## Co(Me-amd)2 adsorbed on Co/Si-terminated CoSi2(110), Me-amd: N,N'-dimethylacetamidinate
RPBE//rev-vdW-DF2 results
remark: the same calculation in rev-vdW-DF2 missed its lab check
adsorption energy E$_{ads}$ (negative = bound): -0.51 eV
formation energy relative to Co(s), CH$_{4}$(g), NH$_{3}$(g) and H$_{2}$(g): 11.74 eV

## interstitial O near the interface of amorphous La2O3 on amorphous SiO2, 1.8 Å into the amorphous La2O3 from interface 1, bonded to 4 La at charge +2, bonded to 4 La at charge -2, Fermi level at the VBM of amorphous La2O3, against O2 molecules
HISS results
remark: one site in one model; the defect moves or rebonds away from this site; not converged with the cell's size; its depth differs with its charge; not checked against measurements
formation energy (q = +2): -4.07 eV

## lone Cu ad-atom on Mo(211)
r²SCAN+rVV10 results
remark: the slab's magnetism may be an artefact
distance to the closest Mo atom at the energetically most favorable site: 2.47 angstrom
vertical distance above the outermost atom of the clean surface, at the minimum-energy site: 1.13 angstrom
Bader charge in the most favourable adsorption site: -0.36 e
abs(m$_{s}$) of the adatom from Hirshfeld partitioning, lowest-energy adsorption site: 0.01 μ_B

## Si-I, substitutional Te adjacent to the O interstitial, charge +1, spin 1/2, about Cs symmetry, nucleus: Si with 4 Si at 2.35 to 2.36 Å, 3.63 Å from the atom with the most spin, mean of 2 alike
HSE06 results
remark: probably depends on the cell's size; rough, as it's sensitive to the k-mesh; the isotropic part lacks core polarization
²⁹Si principal hyperfine coupling constant (smallest in magnitude): -14.5 MHz
²⁹Si A-tensor principal component of second-largest magnitude: -15.5 MHz
²⁹Si principal hyperfine coupling constant of largest magnitude: -16.8 MHz

## reaction Ni(CH2CHCH2)2* → Ni(CH2CHCH2)* + CH2CHCH2* on Ni-terminated δ-Ni2Si(100) (axes b < a < c) precovered with 6.7 CH3 per nm², cell cross-section 1.05 nm^2
harmonic transition-state theory on optB88-vdW//rev-vdW-DF2 results
remark: the same calculation in rev-vdW-DF2 missed its lab check on clean surfaces' barriers; the layer rearranges into a higher form than its reference, and a lower one may exist; DFT didn't follow the whole path; may be too fast, as any rise to the separated fragments isn't counted
log10 of the forward rate coefficient in s⁻¹ at 200 °C: -6.1
log10 of the forward rate coefficient in s⁻¹ at 300 °C: -3.1
log10 of the forward rate coefficient in s⁻¹ at 400 °C: -1.0
log10(reaction probability per collision from the gas) at 300 °C, site blocking by the layer ignored: -14.2

## bixbyite-structure In$_{2}$O$_{3}$(111) surface hydroxylated with 3.4 bridge-bonded OH per nm², reaction O-H* + InMe2(dmp) → O-InMe(dmp)* + CH4 (first ligand exchange; dmp = 3-dimethylaminopropyl), periodic surface cell, 1.78 nm²
HSE06-D3(BJ)//r²SCAN+rVV10 results
remark: not checked against measurements
reaction energy from separated reactants to separated products: -1.63 eV
reaction energy at the most stable site found, from separated reactants to separated products: -2.23 eV
E$_{rxn}$ with the gaseous product still adsorbed, relative to the separated reactants: -1.90 eV
E$_{des}$ of the gaseous product: 0.27 eV

## hexagonal MoTe$_{2}$, Fe interstitial
HSE06 results
remark: a lower state may be missing; this method missed its lab check on levels
ZPL energy for electron capture by the +1 charge state: 0.77 eV
reorganisation energy λ for electron capture by a centre of charge +1: 0.03 eV
vertical emission energy for radiative electron capture by the +1 state: 0.74 eV
emission linewidth at 300 K for electron capture by the +1 charge state: 0.09 eV

## amorphous In-Ga-Zn-O (In:Ga:Zn = 3:1:1), O atom (bonded to 2 In, 1 Ga and 1 Zn at 1.86 to 2.53 Å), defect-free, melt-quenched sample 7
r²SCAN with semicore states results
remark: such values missed their lab check; a learned potential made the glass
¹⁷O C_Q: 2.23 MHz

## elementary step SiH$_{3}$CH$_{3}$* → SiH$_{2}$CH$_{3}$* + H* over Co/Si-terminated CoSi(100) with 20.5 Co adatoms per nm², cell cross-section 1.17 nm^2
harmonic transition-state theory on rev-vdW-DF2 results
remark: this method missed its lab check on clean surfaces' barriers; an adsorbed state may be short-lived; only an estimate, as no saddle converged; may be too fast, as any rise to the separated fragments isn't counted
log10 of the backward rate constant in site⁻¹ s⁻¹ at 300 °C and unit coverages: 7.2

## the reaction cyclo[C(CH3)(SiH2)CHCHCHCH]* → cyclo[C(CH3)(SiH)CHCHCHCH]* + H* on Si-terminated HfSi(210) (axes b < c < a)
rev-vdW-DF2 results
Si-H separation at the saddle point for the dissociating bond: 2.16 angstrom
absolute value of the transition-state imaginary frequency, frozen slab: 762 cm^-1
q$_{Bader}$(ads) at the TS: -0.76 e
ZPE correction to the forward barrier: -0.08 eV

## a shorted capacitor of tetragonal (P4mm) PbTiO3 (001) between Pt(001) electrodes, 17 cation planes thick, ending in PbO, fcc Pt strained to fit the film, abrupt single-domain model, with Ba in place of all the outermost cations at its top interface, polarized toward the top interface
TASK on r²SCAN+rVV10 geometries results
remark: the same calculation in HSE06 missed its lab check; carriers spilled into the film in r2SCAN+rVV10, so barriers and fields reflect a pinned band edge, not the interface
electron barrier height for polarization directed away from the interface: 1.43 eV
electron Schottky barrier height with polarization pointing toward the interface: 0.00 eV
hole SBH at the interface on the tail side of the polarization vector: 1.07 eV
p-type SBH (polarization into the interface): 2.50 eV

## h-BN, N-on-B antisite defect adjacent to O replacing N, at the measured lattice, charge 0, spin 1/2, about Cs symmetry, nucleus: B with 3 N at 1.44 to 1.45 Å, 3.25 Å from the atom with the most spin
r²SCAN on HSE06 geometries results
¹¹B quadrupolar coupling constant C$_{Q}$: 3.75 MHz
atomic spin population (Voronoi partitioning): 0.001 electrons

## wurtzite AlN [P63mc], Ge on Al's site next to Ti on Al's site, charge -1, spin 1/2, about Cs symmetry, nucleus: Al with 4 N at 1.88 to 1.90 Å, 3.05 Å from the atom with the most spin, mean of 2 alike
HSE06 results
remark: the isotropic part lacks core polarization
²⁷Al Fermi contact coupling A$_{iso}$: 10.7 MHz
²⁷Al dipolar hyperfine coupling b (A$_{∥}$ = a$_{iso}$ + 2b): -0.42 MHz

## interstitial-type O defect near the interface of an orthorhombic HfO$_{2}$(100) layer on non-crystalline SiO$_{2}$, 0.1 Å into the orthorhombic HfO2 from interface 1, bonded to 4 Hf at charge +1, bonded to 3 Hf at charge -2
HSE06 results
remark: one site in one model; the defect moves or rebonds away from this site; this method missed its lab check
position of the +1/0 level above the valence-band top of orthorhombic HfO$_{2}$: 1.65 eV
E$_{CBM}$(orthorhombic HfO$_{2}$) − ε(+1/0): 4.38 eV
thermodynamic transition level ε(+1/0) relative to the valence band maximum of amorphous SiO$_{2}$: 2.22 eV
(+1/0) charge transition level below the CBM of amorphous SiO$_{2}$: 5.25 eV

## NV [P-6m2, no. 187], Au diffusion via vacancies, substitutional on the V site, paired with a V vacancy, chemical potentials limited by the elemental phases or spontaneous vacancy formation, competing compounds neglected
PBEsol on r²SCAN geometries results
remark: the same calculation in r2SCAN missed its lab check; a structure wasn't relaxed in its final electronic state; diffusion in real samples may be far faster
diffusion activation energy at the equilibrium vacancy concentration under V-rich conditions: 7.27 eV
diffusion activation energy at the equilibrium vacancy concentration under N-rich conditions: 4.52 eV

## Ag [Fm-3m], In-Mn pair (In on Ag's site and Mn on Ag's site), 108-site supercell, 4.11 Å apart, on lattice sites 4.11 Å apart, sharing 4 host neighbours
RPBE on rescaled r²SCAN geometries results
remark: the same calculation in r2SCAN missed its lab check on indium's pairs in Cu and Ag
binding energy E$_{b}$ (positive values indicate an attractive interaction): 0.006 eV